DFT results

With DFT (r2SCAN), we obtain for hexagonal FeSc6Sb2 [P-62m] an electrons per atom (filled shells, Sb 5p) of 4.1 and a band centre from the Fermi level (filled shells, Sb 5p) of -3.24 eV.

With r2SCAN+rVV10, we obtain for rhombohedral OsLa6NaI12 [R-3] an electrons per atom (filled shells, La 5d) of 1.9, an electrons per atom (filled shells, La 4f) of 0.2, a band centre from the valence band top (filled shells, La 4f) of -2.17 eV, an electrons per atom (filled shells, Os 5d) of 6.9, a band centre from the valence band top (filled shells, Os 5d) of -1.80 eV and an electrons per atom (filled shells, I 5p) of 5.3.

With DFT (r2SCAN), we obtain for monoclinic V3LaBa2O11 [P2_1/c] an electrons per atom (filled shells, V 3d) of 3.0, a band centre from the valence band top (filled shells, V 3d) of -2.70 eV, an electrons per atom (filled shells, O 2p) of 4.8 and a band centre from the valence band top (filled shells, O 2p) of -1.68 eV.

With DFT (r2SCAN), we obtain for Gd2HfO5 [Pnma] an electrons per atom (filled shells, O 2p) of 4.9 and a band centre from the valence band top (filled shells, O 2p) of -1.80 eV.

Calculations on orthorhombic Tl5SbSe4Cl2 [Amm2] with r2SCAN+rVV10 yield an electrons per atom (filled shells, Se 4p) of 4.5, a band centre from the valence band top (filled shells, Se 4p) of -2.00 eV, an electrons per atom (filled shells, Cl 3p) of 5.4 and a band centre from the valence band top (filled shells, Cl 3p) of -2.51 eV.

With DFT (r2SCAN), we obtain for triclinic MoYbO4Cl [P-1] an electrons per atom (filled shells, O 2p) of 4.7, a band centre from the valence band top (filled shells, O 2p) of -2.70 eV, an electrons per atom (filled shells, Cl 3p) of 5.4 and a band centre from the valence band top (filled shells, Cl 3p) of -1.03 eV.

Calculations on Cs3UF8 [P63mc] with r2SCAN+U yield an electrons per atom (filled shells, F 2p) of 5.5 and a band centre from the valence band top (filled shells, F 2p) of -3.19 eV.

With r2SCAN+U, we obtain for K2CuCoF6 [P4/mmm] an electrons per atom (filled shells, K 3p) of 6.0, a band centre from the Fermi level (filled shells, K 3p) of -12.83 eV, an electrons per atom (filled shells, Cu 3d) of 9.2, a band centre from the Fermi level (filled shells, Cu 3d) of -2.67 eV, an electrons per atom (filled shells, Co 3d) of 7.1 and a band centre from the Fermi level (filled shells, Co 3d) of -3.52 eV.

With DFT (r2SCAN), we obtain for Ra2Pb3O8 [C2/m] an electrons per atom (filled shells, Pb 6s) of 1.0, a band centre from the valence band top (filled shells, Pb 6s) of -6.43 eV, an electrons per atom (filled shells, Pb 6p) of 0.9, a band centre from the valence band top (filled shells, Pb 6p) of -2.80 eV, an electrons per atom (filled shells, O 2p) of 5.0 and a band centre from the valence band top (filled shells, O 2p) of -1.46 eV.

With DFT (r2SCAN), we obtain for rhombohedral IrRh2Ba3O9 [R-3m] an electrons per atom (filled shells, Ba 5p) of 5.9, a band centre from the Fermi level (filled shells, Ba 5p) of -11.90 eV, an electrons per atom (filled shells, Rh 4d) of 7.0, a band centre from the Fermi level (filled shells, Rh 4d) of -3.85 eV, an electrons per atom (filled shells, Ir 5d) of 6.6 and a band centre from the Fermi level (filled shells, Ir 5d) of -4.39 eV.

With r2SCAN+rVV10, we obtain for orthorhombic ScCuCaTe3 [Cmcm] an electrons per atom (filled shells, Te 5p) of 4.9 and a band centre from the valence band top (filled shells, Te 5p) of -3.07 eV.

With r2SCAN+rVV10, we obtain for rhombohedral C12H36AlCl3O6S6 [R-3] an electrons per atom (filled shells, Al 3p) of 0.8, a band centre from the valence band top (filled shells, Al 3p) of -6.66 eV, an electrons per atom (filled shells, H 1s) of 0.6, a band centre from the valence band top (filled shells, H 1s) of -5.22 eV, an electrons per atom (filled shells, C 2p) of 3.4 and a band centre from the valence band top (filled shells, C 2p) of -5.11 eV.

With DFT (r2SCAN), we obtain for monoclinic SnIn3Sr2 [Cm] an electrons per atom (filled shells, Sn 5p) of 3.2 and a band centre from the Fermi level (filled shells, Sn 5p) of -2.49 eV.

Calculations on monoclinic K3TbP2O8 [P2_1/m] with DFT (r2SCAN) yield an electrons per atom (filled shells, O 2p) of 5.1 and a band centre from the valence band top (filled shells, O 2p) of -2.41 eV.

With DFT (r2SCAN), we obtain for trigonal Ga2AgPd2Y [P-3m1] an electrons per atom (filled shells, Ga 4s) of 1.2, a band centre from the Fermi level (filled shells, Ga 4s) of -6.76 eV, an electrons per atom (filled shells, Ga 4p) of 2.3 and a band centre from the Fermi level (filled shells, Ga 4p) of -3.05 eV.

With DFT (r2SCAN), we obtain for ZnCr2O7 [P21] an electrons per atom (filled shells, Zn 3d) of 9.9, a band centre from the valence band top (filled shells, Zn 3d) of -4.15 eV, an electrons per atom (filled shells, Cr 3d) of 3.9, a band centre from the valence band top (filled shells, Cr 3d) of -3.54 eV, an electrons per atom (filled shells, O 2p) of 4.7 and a band centre from the valence band top (filled shells, O 2p) of -2.14 eV.